{"compound": "PbHfCl6", "space_group": "Pmma", "method": "rVV10", "ΔHf [eV/atom]": -1.45}
{"compound": "HgGeSe2", "system": "ultrathin sheet", "method": "PET-OMat-S (machine-learned potential)", "ΔHf [eV/atom]": -0.05}
{"compound": "La2FeAlO6", "space_group": "P4/mmm", "method": "LDA", "ΔHf [eV/atom]": -3.20}
{"compound": "PbSO4", "space_group": "Pmn21", "method": "PW91", "remark": "doubtful: it includes the strain energy of another functional's geometry", "ΔHf [eV/atom]": -1.53, "expt.": "PbSO4 (BaSO4 type, Pnma): formation enthalpy -918.4 kJ/mol (298 K)"}
{"compound": "PdS", "space_group": "P63/mmc", "method": "r2SCAN", "ΔHf [eV/atom]": -0.26, "expt.": "PdS (P42/m): formation enthalpy -18 kcal/mol (298 K)"}
{"compound": "K2BrCl", "space_group": "P4/mmm", "method": "PET-MAD-S 1.6 (machine-learned potential)", "ΔHf [eV/atom]": -2.12}
{"compound": "AuLi2KO2", "space_group": "P1", "method": "PBE", "ΔHf [eV/atom]": -1.22}
{"compound": "ordered In0.125Ga0.625Al0.25As", "space_group": "Cm", "method": "r2SCAN", "remark": "doubtful: it includes the strain energy of another functional's geometry", "ΔHf [eV/atom]": -0.47}
{"compound": "PtZrS4", "space_group": "P2/m", "method": "PBE+D3(BJ)", "ΔHf [eV/atom]": -0.97}
{"compound": "ordered In0.5Ga0.5Te", "space_group": "I4/mcm", "method": "rev-vdW-DF2", "remark": "doubtful: it includes the strain energy of another functional's geometry", "ΔHf [eV/atom]": -0.20}
{"compound": "CoRh", "space_group": "P-6m2", "method": "PBE", "ΔHf [eV/atom]": 0.05}
{"compound": "Ga4C", "space_group": "R-3m", "method": "LAK", "remark": "doubtful: it includes the strain energy of another functional's geometry", "ΔHf [eV/atom]": 0.21}
{"compound": "Mn2LiInO4", "space_group": "Pmm2", "method": "PBE", "remark": "doubtful: it includes the strain energy of another functional's geometry", "ΔHf [eV/atom]": -1.55}
{"compound": "ordered Zr0.25Hf0.75Si", "space_group": "Pm", "method": "PET-OMAD-S (machine-learned potential)", "ΔHf [eV/atom]": -0.93}
{"compound": "VTiHfN3", "space_group": "C2/m", "method": "RPBE", "remark": "doubtful: it includes the strain energy of another functional's geometry", "ΔHf [eV/atom]": -1.48}
{"compound": "PtCoGe2", "space_group": "P21", "method": "MACE-MPA-0 (machine-learned potential)", "remark": "doubtful: it relaxed to a cell whose proportions differ from the given one's by over 8%", "ΔHf [eV/atom]": -0.18}
{"compound": "Sn2Os3La", "space_group": "P6/mmm", "method": "r2SCAN+rVV10", "remark": "doubtful: it includes the strain energy of another functional's geometry", "ΔHf [eV/atom]": 0.11}
{"compound": "ordered Ga0.875Al0.125Sb0.375As0.625", "space_group": "Cm", "method": "PBEsol", "ΔHf [eV/atom]": -0.22}
{"compound": "HfC", "space_group": "P63mc", "method": "PET-OMat-S (machine-learned potential)", "remark": "doubtful: it relaxed to a cell whose proportions differ from the given one's by over 8%", "ΔHf [eV/atom]": -0.45, "expt.": "HfC (B1, Fm-3m): formation enthalpy -230.3 kJ/mol (298 K)"}
{"compound": "Li2HfWO6", "space_group": "R3", "method": "PBE", "ΔHf [eV/atom]": -2.60}
{"compound": "Ag7CuO4", "space_group": "R-3m", "method": "MACE-MPA-0 (machine-learned potential)", "ΔHf [eV/atom]": -0.22}
{"compound": "V4C3Si", "space_group": "P63/mmc", "method": "rev-vdW-DF2", "remark": "doubtful: it includes the strain energy of another functional's geometry", "ΔHf [eV/atom]": -0.56}
{"compound": "tetragonal InTlTe2", "method": "PBEsol", "ΔHf [eV/atom]": -0.33}
{"compound": "ordered HgS0.5Se0.5", "space_group": "R-3m", "method": "PET-OMat-S (machine-learned potential)", "ΔHf [eV/atom]": 0.00}
{"compound": "Al3Ga3As2Sb4", "space_group": "Cm", "method": "PW91", "remark": "doubtful: it includes the strain energy of another functional's geometry", "ΔHf [eV/atom]": -0.24}
{"compound": "CdHgSSe", "space_group": "P3m1", "method": "PBE", "remark": "doubtful: it includes the strain energy of another functional's geometry", "ΔHf [eV/atom]": -0.36}
{"compound": "ScAsO4", "space_group": "I-4", "method": "PBE", "remark": "doubtful: it includes the strain energy of another functional's geometry", "ΔHf [eV/atom]": -2.16}
{"compound": "Bi2Pd2Ba", "space_group": "P4/mmm", "method": "vdW-DF-cx", "remark": "doubtful: it includes the strain energy of another functional's geometry", "ΔHf [eV/atom]": -0.48}
{"compound": "Nb2TaP3", "space_group": "Cm", "system": "Cm order with 42% unlike pairs", "method": "PBE", "remark": "doubtful: it includes the strain energy of another functional's geometry", "ΔHf [eV/atom]": -1.01}
{"compound": "La2BiAlO6", "space_group": "R-3", "method": "SevenNet-l3i5 (machine-learned potential)", "ΔHf [eV/atom]": -2.69}
{"compound": "NbSi7C4Ge4", "space_group": "P3m1", "method": "PET-OMAD-S (machine-learned potential)", "ΔHf [eV/atom]": 0.19}
{"compound": "LiK5F6", "space_group": "P-3m1", "method": "r2SCAN", "remark": "doubtful: it includes the strain energy of another functional's geometry", "ΔHf [eV/atom]": -2.90}